crystal & symmetry & system & method & remark & result \\
\hline
monoclinic LaTaO4 & P21/c & interstitial Ta & DD-RSH-CAM & further charges may be stable & trap level E$_t$ − E$_v$ (5+/3+) 4.55 eV; trap depth E$_c$ − E$_t$ (5+/3+) 1.63 eV; trap level E$_t$ − E$_v$ (3+/+) 5.15 eV; trap depth E$_c$ − E$_t$ (3+/+) 1.03 eV \\
YZnPO & R-3m & phosphorus-site vacancy & DD-RSH-CAM & - & trap level E$_t$ − E$_v$ (+/0) 1.49 eV; trap depth E$_c$ − E$_t$ (+/0) 0.79 eV \\
rubidium lanthanum tungstate & C2/m & native oxygen interstitial & r²SCAN with HSE06 band edges & - & trap level E$_t$ − E$_v$ (2+/+) 0.43 eV; trap depth E$_c$ − E$_t$ (2+/+) 4.77 eV; trap level E$_t$ − E$_v$ (+/0) 1.29 eV; trap depth E$_c$ − E$_t$ (+/0) 3.90 eV; trap level E$_t$ − E$_v$ (0/2-) 2.95 eV; trap depth E$_c$ − E$_t$ (0/2-) 2.25 eV \\
PtIn6Ge2O9 & Fm-3m & interstitial O & DFT-HSE06 & - & trap level E$_t$ − E$_v$ (3+/2+) 0.14 eV; trap depth E$_c$ − E$_t$ (3+/2+) 2.40 eV; trap level E$_t$ − E$_v$ (2+/+) 0.78 eV; trap depth E$_c$ − E$_t$ (2+/+) 1.77 eV; trap level E$_t$ − E$_v$ (+/0) 0.85 eV; trap depth E$_c$ − E$_t$ (+/0) 1.70 eV \\
BaAl2Sb2O7 & R32 & Al on Sb's site & r²SCAN with HSE06 band edges & further charges may be stable & trap level E$_t$ − E$_v$ (0/2-) 4.14 eV; trap depth E$_c$ − E$_t$ (0/2-) 0.30 eV \\
sodium silicide & C2/c & aluminum incorporated on the silicon sublattice, 8f (0.1, 0.46, 0.86) & r²SCAN with HSE06 band edges & further charges may be stable & trap level E$_t$ − E$_v$ (0/-) 0.73 eV; trap depth E$_c$ − E$_t$ (0/-) 0.94 eV \\
M-type holmium tantalate & - & chlorine incorporated on the oxygen sublattice, 8f (0.16, 0.29, 0.66) & DFT-HSE06 & further charges may be stable; 4f levels left out & trap level E$_t$ − E$_v$ (+/-) 4.49 eV; trap depth E$_c$ − E$_t$ (+/-) 1.23 eV \\
SrCa$_2$O$_3$ & P-3m1 & nickel incorporated on the calcium sublattice & DFT-HSE06 & - & trap level E$_t$ − E$_v$ (2+/+) 0.10 eV; trap depth E$_c$ − E$_t$ (2+/+) 4.90 eV; trap level E$_t$ − E$_v$ (+/0) 0.56 eV; trap depth E$_c$ − E$_t$ (+/0) 4.44 eV; trap level E$_t$ − E$_v$ (0/-) 3.78 eV; trap depth E$_c$ − E$_t$ (0/-) 1.23 eV \\
β-silicon nitride & - & hydrogen at an interstitial site neighboring aluminum incorporated on the silicon sublattice & DFT-r2SCAN & - & trap level E$_t$ − E$_v$ (0/2-) 3.36 eV \\
Tb3CuSnS7 & P63 & Mg on Cu's site & DFT-HSE06 & 4f levels left out & trap level E$_t$ − E$_v$ (+/-) 2.11 eV; trap depth E$_c$ − E$_t$ (+/-) 0.46 eV \\
Ba$_2$SrTeO$_6$ & R-3 & antimony incorporated on the tellurium sublattice & DFT-HSE06 & further charges may be stable & trap level E$_t$ − E$_v$ (+/-) 0.97 eV; trap depth E$_c$ − E$_t$ (+/-) 4.31 eV \\
ceria (CeO2) & Fm-3m & interstitial H & DFT-HSE06 & - & trap level E$_t$ − E$_v$ (+/0) 2.89 eV; trap depth E$_c$ − E$_t$ (+/0) 0.62 eV \\
RbZr2(PO4)3 & R-3c & C on O's site, site 36f at 0.05 0.21 0.2 & r²SCAN with HSE06 band edges & further charges may be stable & trap level E$_t$ − E$_v$ (4+/2+) 1.46 eV; trap depth E$_c$ − E$_t$ (4+/2+) 4.86 eV; trap level E$_t$ − E$_v$ (2+/0) 2.50 eV; trap depth E$_c$ − E$_t$ (2+/0) 3.82 eV; trap level E$_t$ − E$_v$ (0/-) 4.01 eV; trap depth E$_c$ − E$_t$ (0/-) 2.32 eV \\
Mg$_2$Al$_2$Se$_5$ & P-3m1 & beryllium incorporated on the aluminum sublattice & r²SCAN+rVV10 with HSE06 band edges & further charges may be stable & trap level E$_t$ − E$_v$ (0/-) 0.57 eV; trap depth E$_c$ − E$_t$ (0/-) 1.56 eV \\
La2MgGeO6 & R-3 & Al on Mg's site & DFT-HSE06 & - & trap level E$_t$ − E$_v$ (+/-) 5.26 eV; trap depth E$_c$ − E$_t$ (+/-) 0.74 eV \\
Lu$_2$WO$_6$ & P2$_1$2$_1$2$_1$ & fluorine incorporated on the oxygen sublattice, 4a (0.09, 0.84, 0.03) & DFT-HSE06 & - & trap level E$_t$ − E$_v$ (+/0) 3.91 eV; trap depth E$_c$ − E$_t$ (+/0) 1.06 eV \\